## InSbTe3 in R3m, sheet, 1 layer
PBE+D3(BJ) results
remark: doubtful
electron affinity (EA): 4.9 eV